According to DFT-r2SCAN, tetragonal Lu7Y2Pd5Cu2 [P4mm, #99] has a wavenumber of the softest optical phonon of 21 cm^-1, a frequency of the highest optical mode at q = 0 neglecting LO–TO splitting of 140 cm^-1 and a frequency of Y vibrating in phase with its periodic images of 88 cm^-1.
At the r²SCAN+rVV10 level, monoclinic ScTeCl [C2/m, #12] shows a wavenumber of the softest optical phonon of 63 cm^-1 and a maximum phonon frequency ω_max at Γ (with NAC) of 305 cm^-1.
At the r²SCAN+rVV10 level, tetragonal RbInTe2 [I4/mcm, #140] shows a wavenumber of the softest optical phonon of 49 cm^-1, a maximum phonon frequency ω_max at Γ (with NAC) of 188 cm^-1 and a frequency of Rb vibrating in phase with its periodic images of 75 cm^-1.
According to r²SCAN+rVV10, monoclinic BaSrNCl [P21/m, #11] has a wavenumber of the softest optical phonon of 72 cm^-1, a maximum phonon frequency ω_max at Γ (with NAC) of 438 cm^-1 and a total width of the hyperbolic bands of 283 cm^-1.
According to r²SCAN+rVV10, Be(N3)Cl [Pnma] has a wavenumber of the softest optical phonon of 52 cm^-1, a maximum phonon frequency ω_max at Γ (with NAC) of 2386 cm^-1, a total width of the hyperbolic bands of 427 cm^-1 and a wavenumber of the lowest infrared-active vibration of 227 cm^-1.
At the DFT-r2SCAN level, tetragonal LuZn3Ga [I4mm, #107] shows a wavenumber of the softest optical phonon of 78 cm^-1, a frequency of the highest optical mode at q = 0 neglecting LO–TO splitting of 265 cm^-1 and a ν(Lu) with the other atoms fixed of 76 cm^-1.
According to r²SCAN+rVV10, monoclinic TaO2(ClO2) [P21, #4] has a wavenumber of the softest optical phonon of 48 cm^-1, a maximum phonon frequency ω_max at Γ (with NAC) of 960 cm^-1, a total width of the hyperbolic bands of 587 cm^-1 and a wavenumber of the lowest infrared-active vibration of 84 cm^-1.
At the r²SCAN+rVV10 level, monoclinic BaBeB2O5 [C2, #5] shows a wavenumber of the softest optical phonon of 109 cm^-1, a maximum phonon frequency ω_max at Γ (with NAC) of 1504 cm^-1 and a total width of the hyperbolic bands of 506 cm^-1.
At the r²SCAN+D4 level, tetragonal Li5I2Br3 [I4/mmm, #139] shows a wavenumber of the softest optical phonon of 40 cm^-1, a maximum phonon frequency ω_max at Γ (with NAC) of 365 cm^-1, a total width of the hyperbolic bands of 254 cm^-1 and a wavenumber of the lowest infrared-active vibration of 44 cm^-1.
According to r²SCAN+rVV10, monoclinic TaO2(CNO) [C2/m, #12] has a wavenumber of the softest optical phonon of -95 cm^-1 and a maximum phonon frequency ω_max at Γ (with NAC) of 2308 cm^-1.
At the DFT-r2SCAN level, Ti2CuH3 [P4/nmm] shows a wavenumber of the softest optical phonon of 100 cm^-1, a frequency of the highest optical mode at q = 0 neglecting LO–TO splitting of 1387 cm^-1 and a frequency of H vibrating in phase with its periodic images of 1250 cm^-1.
At the r²SCAN+rVV10 level, K3ReO2(CN)4 [P-1] shows a wavenumber of the softest optical phonon of 79 cm^-1, a maximum phonon frequency ω_max at Γ (with NAC) of 2192 cm^-1, a total width of the hyperbolic bands of 203 cm^-1 and a wavenumber of the lowest infrared-active vibration of 79 cm^-1.
At the r²SCAN+rVV10 level, monoclinic NaBBr4 [P21/m, #11] shows a wavenumber of the softest optical phonon of -20 cm^-1 and a maximum phonon frequency ω_max at Γ (with NAC) of 638 cm^-1.
According to r²SCAN+rVV10, cubic PdP4S3 [I-43m, #217] has a wavenumber of the softest optical phonon of 40 cm^-1 and a maximum phonon frequency ω_max at Γ (with NAC) of 529 cm^-1.
At the r²SCAN+rVV10 level, rhombohedral TlScTe2 [R-3m, #166] shows a wavenumber of the softest optical phonon of 46 cm^-1 and a maximum phonon frequency ω_max at Γ (with NAC) of 252 cm^-1.
According to r²SCAN+rVV10, TiReO5(CN) [Cm] has a wavenumber of the softest optical phonon of 33 cm^-1, a maximum phonon frequency ω_max at Γ (with NAC) of 2290 cm^-1, a total width of the hyperbolic bands of 617 cm^-1 and a wavenumber of the lowest infrared-active vibration of 33 cm^-1.
According to r²SCAN+rVV10, NbO2 [P21/c] has a wavenumber of the softest optical phonon of 119 cm^-1 and a maximum phonon frequency ω_max at Γ (with NAC) of 773 cm^-1.
According to DFT-r2SCAN, Ba2AuCdPb6 [Cm] has a wavenumber of the softest optical phonon of 19 cm^-1, a frequency of the highest optical mode at q = 0 neglecting LO–TO splitting of 130 cm^-1 and a frequency of Ba vibrating in phase with its periodic images of 50 cm^-1.
At the r²SCAN+rVV10 level, orthorhombic Ba2HfTe2Se2 [Pnma, #62] shows a wavenumber of the softest optical phonon of 21 cm^-1 and a maximum phonon frequency ω_max at Γ (with NAC) of 277 cm^-1.
At the DFT-r2SCAN level, rhombohedral HfSnO3 [R3m, #160] shows a wavenumber of the softest optical phonon of 133 cm^-1 and a negative-permittivity bandwidth in the 30–330 cm⁻¹ range of 0 cm^-1.
At the r²SCAN+rVV10 level, InC2N3 [P-1] shows a wavenumber of the softest optical phonon of 38 cm^-1, a maximum phonon frequency ω_max at Γ (with NAC) of 2332 cm^-1 and a total width of the hyperbolic bands of 294 cm^-1.
According to r²SCAN+rVV10, 6R-lead iodide [R-3m, #166] has a wavenumber of the softest optical phonon of 60 cm^-1 and a maximum phonon frequency ω_max of 125 cm^-1.
At the r²SCAN+rVV10 level, rhombohedral LiCaCl3 [R3c, #161] shows a wavenumber of the softest optical phonon of 83 cm^-1 and a negative-permittivity bandwidth in the 30–330 cm⁻¹ range of 84 cm^-1.
At the r²SCAN+rVV10 level, tetragonal Ba3InSe4Cl [I4/mcm, #140] shows a wavenumber of the softest optical phonon of 19 cm^-1 and a maximum phonon frequency ω_max of 263 cm^-1.